Computed values

formula  symmetry  system  functional  remark  result
hydroxylated α-cristobalite SiO2(101) (single silanols, 4.9 OH/nm²)  -  band of the O-H stretch of OH bonded to Si (4 modes per cell), supercell cross-section 1.6 nm²  GGA-PBEsol  such values missed their lab check in r2SCAN+rVV10  harmonic wavenumber (intensity-weighted mean) 3592 cm-1
H-terminated Si(100)-(2×1) (one H per dimer atom)  -  band of the bend of SiH bonded to three Si (2 modes per cell) at the reacting site before the step Si-H* + AlMe3 → Si-AlMe2* + CH4, supercell cross-section 1.2 nm²  r²SCAN+rVV10  -  harmonic wavenumber (intensity-weighted mean) 619 cm-1; harmonic wavenumber with D in place of H 458 cm-1
hydroxylated α-Al2O3(0001) surface with 15.3 bridging OH groups per nm²  -  loss peak (mostly the O-H stretch of OH bonded to two Al; the lower in wavenumber of 2 such) in the infrared difference spectrum (after less before, reacting groups only, field normal to the surface, 20 cm-1 line width) of the step O-H* + SiMe2(NMe2)2 → O-SiMe2(NMe2)* + HNMe2, supercell cross-section 1.4 nm²  r²SCAN+rVV10  such values missed their lab check in r2SCAN+rVV10; the product may have lower forms  harmonic wavenumber 3806 cm-1
monoclinic HfO2  P21/c  Si on Hf's site next to Ta on Hf's site, charge +1, C1 symmetry, local vibrational mode: the 2nd highest of 2, mainly a stretch of O-Si  HSE06 at r²SCAN's lattice  its lab check passed, but had no case like this; may lie within the host's longitudinal optical band  harmonic wavenumber 870 cm-1
β-Si3N4  P63/m  silicon-site boron complexed with a nitrogen-site vacancy, charge +2, Cs symmetry, local vibrational mode: the only one, mainly a stretch of N-B  r²SCAN  may lie within the host's longitudinal optical band  harmonic wavenumber 1172 cm-1; harmonic wavenumber (¹⁰B in place of ¹¹B at the defect's B) 1201 cm-1; harmonic wavenumber (¹⁵N in place of ¹⁴N at an N 1.47 Å from the defect's B) 1164 cm-1